Calculated properties

DFT (r2SCAN) gives a cobalt atom occupying a nickel lattice site in Mg2PdNi (P4/mmm) (x_Co = 12.5%) a density of states within about 0.4 eV of the Fermi energy of 0.399 states/eV per atom.
DFT (PBEsol) gives VFe3 (Fmmm) (remark: doubtful) a density of states within about 0.4 eV of the Fermi energy of 1.003 states/eV per atom, an electron spin polarization in an energy window around EF of -33.86 % and a maximum spin magnetic moment on a single atom of 2.083 μB.
r2SCAN+D3(BJ)-ATM predicts that YAgAl (P31m) has a density of states within about 0.4 eV of the Fermi energy of 0.534 states/eV per atom.
r2SCAN+SOC predicts that a silicon atom occupying an arsenic lattice site in BaAg4As2 (P42/mnm) (1 in every 8 substituted) has a density of states within about 0.4 eV of the Fermi energy of 0.244 states/eV per atom.
DFT (r2SCAN) gives In substituting for Ir in Mo3Ir (Pm-3n) (1 in 8) a density of states within about 0.4 eV of the Fermi energy of 0.985 states/eV per atom.
DFT (PBEsol) predicts that Ni9SiSb2 (P4/mmm) has a density of states within about 0.4 eV of the Fermi energy of 0.690 states/eV per atom.
DFT (PBEsol) predicts that Ti3SiGe2 (P63/mmc) has a density of states within about 0.4 eV of the Fermi energy of 0.410 states/eV per atom.
HSE12s predicts that Nb5B2As (Fmmm) has a density of states within about 0.4 eV of the Fermi energy of 0.223 states/eV per atom.